{"formula": "β-gallium oxide", "case": "substitutional C on the O site (C_O), on the O site with 3 Ga neighbours at a mean 1.91 Å, net spin 0 μB at charge +4 and 1 μB at charge +3, in a metastable form at charge +4", "xc": "DFT (r2SCAN)", "remark": "it has rearranged away from the named sites; one charge is never the lowest (negative U); an unsure charge correction; from an extrapolated curve; such values missed their lab check", "relaxation energy (charge +3, from the geometry of charge +4) [eV]": 1.40, "Huang Rhys factor (charge +3, from the geometry of charge +4)": 34}
{"formula": "a-Si3N4", "case": "reaction Si-N + NH3 → Si-NH2 + H-N of one molecule with one Si-N bond, at one 1.8 Å bond picked for a low transition state, with the attacked Si bonded to 4 N, and the leaving N to 3 Si at angles of 114° and 115° to the bond", "xc": "r2SCAN on r2SCAN+rVV10 geometries", "remark": "barely checked against measurements; a learned potential made the glass; other bonds change too; probably about 0.2 eV too low, to judge by coupled cluster on molecules; includes the molecule's move from another atom, where it may react more easily; the attacked bond doesn't fully break", "activation barrier (from the molecule's lowest state beside the bond) [eV]": 1.66}
{"formula": "wurtzite GaN alloyed with Sc at 16.7% of the cation sites", "case": "(0001) film at +2% biaxial strain, one quasi-random Ga40Sc8N48 cell, single domain", "xc": "DFT-LDA", "remark": "not checked against measurements", "elastic constant C11 [GPa]": 295, "elastic constant C12 [GPa]": 121, "elastic constant C13 [GPa]": 110, "elastic constant C33 [GPa]": 268, "elastic constant C44 [GPa]": 89}
{"formula": "(101) surface of α-cristobalite SiO2 with 4.9 Q³ silanols/nm²", "case": "band of the bend of CH bonded to two C (the 4th highest in wavenumber of 7 such; 2 modes per cell) at the reacting site after the step O-H* + SiPh(OMe)3 → O-SiPh(OMe)2* + MeOH, 1.6 nm² cell", "xc": "r2SCAN+rVV10", "remark": "such values missed their lab check in r2SCAN+rVV10; the product may have lower forms", "harmonic wavenumber (intensity-weighted mean) [cm-1]": 1017, "harmonic wavenumber with D in place of H [cm-1]": 838}
{"formula": "Mn single atom + V_S(top) in free-standing 1H-NbS2 monolayer", "xc": "r2SCAN+rVV10 on rev-vdW-DF2 geometries", "remark": "not checked against measurements; assumes that the spin changes freely; noisy, as this method makes the sheet falsely magnetic", "barrier to pass through the sheet from where it lands (from above) [eV]": 2.48, "barrier to pass through the sheet from where it lands (from below) [eV]": 2.67}
{"formula": "gas-phase dissociation SiH3Et → SiH3 + C2H5", "xc": "B2GP-PLYP-D3(BJ)//ωB97X-D3(BJ)", "remark": "not checked against measurements", "bond dissociation energy at 0 K [eV]": 3.51}
{"formula": "reaction NiCp2(g) + 1/3 Si3H8(g) → NiSi(s) + 2 CpH(g) + 1/3 H2(g)", "xc": "ωB97M-V with measured sublimation enthalpies and rev-vdW-DF2's formation energy of the solid", "remark": "this method missed its lab check", "reaction enthalpy at 298 K [eV]": -2.05}
{"formula": "reaction Ru(C2H5)Cp(CO)2* + O* → Ru(C2H5)Cp(CO)* + CO2* on Ru(10-15)", "xc": "RPBE//rev-vdW-DF2", "remark": "a lower path, on which other bonds change too, may exist; a much lower path may exist", "activation barrier from the separately adsorbed reactants [eV]": 2.14}
{"formula": "non-crystalline InGaZnO4 formed by cooling at 270 kelvin per picosecond", "case": "O atom (bonded to 3 In; 2.93 Å from the defect) at an O vacancy holding two H (charge +2; as one H on metal and a hydroxyl; the missing O was bonded to 1 In, 1 Ga and 2 Zn; nearest metals Ga at 1.8 Å, In at 2.1 Å, Zn at 2.4 Å, Zn at 2.5 Å and In at 3.5 Å)", "xc": "LAK on r2SCAN geometries", "remark": "such values missed their lab check; a learned potential made the glass", "quadrupole coupling C_Q of ¹⁷O [MHz]": 4.43}
{"formula": "cubic Laves phase ScIr2", "case": "r2SCAN structure", "xc": "DFT (r2SCAN)", "remark": "the lattice has imaginary phonons at 295 K in one or more functionals", "ballistic conductance per area (across the (001) plane) [×10¹⁵ S/m²]": 0.391, "ballistic conductance per area (across the (110) plane) [×10¹⁵ S/m²]": 0.372, "ballistic conductance per area (across the (111) plane) [×10¹⁵ S/m²]": 0.373}
{"formula": "SO2 adsorbed on the bare (110) facet of Mo", "case": "coverage 0.89 per nm², intact", "xc": "rev-vdW-DF2", "remark": "the same calculation in r2SCAN+rVV10 missed its lab check; at best metastable, as a reacted form is lower in r2SCAN+rVV10", "adsorption energy (negative if bound) [eV]": -3.29}
{"formula": "C15 CuBe2", "xc": "RPBE + Boltzmann transport", "remark": "the same calculation in r2SCAN missed its lab check", "electron mean free path at 295 K, as ρλ over the phonon-limited resistivity [nm]": 24.5, "current-weighted electron mean free path at 295 K [nm]": 26.6}
{"formula": "the gas-phase dissociative electron attachment e⁻ + Ta(NtBu)F → TaF⁻ + NtBu", "xc": "r2SCAN-D4//ωB97X-D3(BJ)", "remark": "not checked against measurements", "thermochemical threshold energy at 0 K [eV]": 5.30}
{"formula": "alpha-gallium nitride", "case": "B–N defect pair (B_Ga–N_i), charge 0, spin 1/2, about Cs symmetry, nucleus: N with 1 N at 1.35 Å and 3 Ga at 1.94 to 2.01 Å, 1.35 Å from the atom with the most spin", "xc": "DD-PBE0 on HSE06 geometries", "isotropic ¹⁴N hyperfine coupling a [MHz]": 5.64, "axial ¹⁴N hyperfine coupling b (A∥ = a + 2b) [MHz]": 12.4, "quadrupole coupling eQVzz/h of ¹⁴N [MHz]": -2.78, "net spin on the atom (in its Voronoi cell) [electrons]": 0.226}
{"formula": "theta-alumina", "case": "As at an interstitial site (As_i), in the lowest form on its migration path", "xc": "DFT (PBEsol)", "remark": "a rival form or path lies close; not checked against measurements", "relaxation volume (charge -1, Fermi level at the valence band top) [Å³]": 27.2, "relaxation volume (charge -1, Fermi level at the conduction band bottom) [Å³]": 20.0}
{"formula": "polar orthorhombic (Pca21) HfO2 with Sc on 12.5% of the cation sites and compensating vacancies on 3.12% of the O sites", "case": "(111) film at -2% biaxial strain, one quasi-random Hf28Sc4O62 cell, single domain, axis 1 the long one and 3 along the polarization as counted from fluorite", "xc": "r2SCAN+rVV10", "remark": "not checked against measurements", "elastic constant C44 [GPa]": 83, "elastic constant C55 [GPa]": 67, "elastic constant C66 [GPa]": 111}
{"formula": "reaction Al(Me-amd)(CH3)* → Al(CH3)* + Me-amd* on Ni(111)", "case": "Me-amd: N,N'-dimethylacetamidinate", "xc": "harmonic transition-state theory on optB88-vdW//rev-vdW-DF2", "remark": "the same calculation in rev-vdW-DF2 missed its lab check on barriers", "log10 of the forward rate constant in s⁻¹ (200 °C)": 8.2, "log10 of the forward rate constant in s⁻¹ (300 °C)": 9.2, "log10 of the forward rate constant in s⁻¹ (400 °C)": 9.8, "log10 of the backward rate constant in s⁻¹ (300 °C, per site at unit coverages)": 9.8}
{"formula": "GaBr + I⁻ channel of DEA to gaseous GaBrI", "xc": "r2SCAN-D4//ωB97X-D3(BJ)", "remark": "not checked against measurements", "thermochemical threshold energy at 0 K [eV]": -1.83}
{"formula": "elementary step H2O(ads) + Cl(ads) → HCl(ads) + OH(ads) on C54-TiSi2(111) with Si termination", "xc": "optB88-vdW//rev-vdW-DF2", "remark": "the same calculation in rev-vdW-DF2 missed its lab check", "activation barrier from the separately adsorbed reactants [eV]": 0.30}
{"formula": "gas-phase dissociative electron attachment e⁻ + Si(O)MeCl → SiOCl + CH3⁻", "xc": "ωB97M-V//ωB97X-D3(BJ)", "remark": "not checked against measurements", "thermochemical threshold energy at 0 K [eV]": 3.65}
{"formula": "Σ41 (910)[001] symmetric tilt grain boundary in bcc Nb", "xc": "DFT (r2SCAN)", "remark": "this method missed its lab check; may depend on the cell's size", "grain boundary energy [J/m²]": 0.681, "excess volume per area [Å]": 0.07}
{"formula": "loss of hydrogen to the surface, cyclo[C(CH2)CHCHCHCH]* → cyclo[C(CH)CHCHCHCH]* + H*, on Ni-terminated δ-Ni2Si(100) (axes b < a < c)", "xc": "r2SCAN+rVV10//rev-vdW-DF2", "remark": "not checked against measurements", "reaction energy (each species adsorbed separately) [eV]": 0.58}
{"formula": "gas-phase reaction CH3CH(CH3)NCH2 → CH3CHCH3 + CH2N", "xc": "PBE0-D3(BJ)", "remark": "not checked against measurements", "reaction enthalpy at 298 K [kJ/mol]": 292.5, "reaction entropy at 298 K and 1 bar [J/(mol K)]": 191}
{"formula": "gas-phase ion-pair formation e⁻ + Ru(Me-amd)(CO) → Ru(Me-amd)⁻ + CO⁺ + e⁻", "case": "Me-amd: N,N'-dimethylacetamidinato", "xc": "PBE0-D3(BJ)//ωB97X-D3(BJ)", "remark": "not checked against measurements", "thermochemical threshold energy at 0 K [eV]": 16.21}
{"formula": "the gas-phase addition WO2Cl2 + H2 → WH(O)(OH)Cl2", "xc": "ωB97M-V//ωB97X-D3(BJ)", "remark": "not checked against measurements", "activation enthalpy at 298 K (from separated reactants, singlet path) [kJ/mol]": 152.7}
{"formula": "an isolated pair of neutral B and Mn atoms", "case": "lowest electronic state found, classical scattering by the repulsive part of the potential, by centre-of-mass energy", "xc": "scalar-relativistic LDA", "remark": "not checked against measurements", "momentum-transfer cross section (at 100 eV) [Å²]": 1.73, "momentum-transfer cross section (at 300 eV) [Å²]": 0.982, "momentum-transfer cross section (at 1000 eV) [Å²]": 0.426, "momentum-transfer cross section (at 3000 eV) [Å²]": 0.171}
{"formula": "copper", "sg": "Fm-3m, No. 225", "case": "Mg_Cu-H_i pair, 108-site supercell, 4.01 Å apart, sharing 1 host neighbour, H beside 6 Cu", "xc": "PBEsol on rescaled r2SCAN geometries", "remark": "not checked against measurements", "binding energy (positive if they attract) [eV]": 0.001}
{"formula": "m-hafnium oxide", "case": "substitutional W on the Hf site (W_Hf), net spin 1 μB at charge +1 and 2 μB at charge 0", "xc": "DFT (r2SCAN)", "remark": "the host also self-traps holes; such values missed their lab check", "emission width at 0 K (hole capture at charge 0) [eV]": 0.51}
{"formula": "single Fe atom on free-standing monolayer 1H-MoS2 with a single Mo vacancy", "case": "where it lands, in a periodic sheet of 80 atoms", "xc": "HSE06+rVV10 on r2SCAN+rVV10 geometries", "highest filled level relative to the vacuum (on the atom's side) [eV]": -5.92, "lowest empty level relative to the vacuum (on the atom's side) [eV]": -5.07}
{"formula": "gaseous SiI(NMe2)", "case": "name: (dimethylamido)iodosilicon", "xc": "B2GP-PLYP-D3(BJ)//ωB97X-D3(BJ)", "remark": "not checked against measurements", "vertical ionization energy [eV]": 8.46, "adiabatic ionization energy [eV]": 8.11, "vertical electron affinity [eV]": 0.08, "adiabatic electron affinity [eV]": 0.64, "anion vertical detachment energy [eV]": 1.42}
{"formula": "clean Si(100) surface with the p(2×2) buckled-dimer reconstruction", "case": "one impact of a neutral 75 eV Ar atom, incident along the normal, aimed at a point 0.1 Å from the highest Si atom, on a line that passes 0.10 Å from Si at the top and 1.82 Å from Si 1.4 Å below the top, slab at 0 K, at the moment of the greatest force on the projectile", "xc": "DFT (r2SCAN)", "remark": "not checked against measurements; one trajectory, not a mean", "potential energy (relative to the slab at rest and the projectile far away) [eV]": 29.70}
{"formula": "La2RhSi3", "sg": "P6/mmm", "case": "r2SCAN structure", "xc": "LAK + Boltzmann transport with a constant relaxation time", "remark": "the same calculation in r2SCAN missed its lab check on Hall coefficients for a constant mean free path", "ordinary weak-field Hall coefficient at 295 K (negative if electron-like) (field along a) [×10⁻¹⁰ m³/C]": -1.85, "ordinary weak-field Hall coefficient at 295 K (negative if electron-like) (field along c) [×10⁻¹⁰ m³/C]": 32.2, "ordinary weak-field Hall coefficient at 295 K (negative if electron-like) (averaged over directions) [×10⁻¹⁰ m³/C]": 9.50}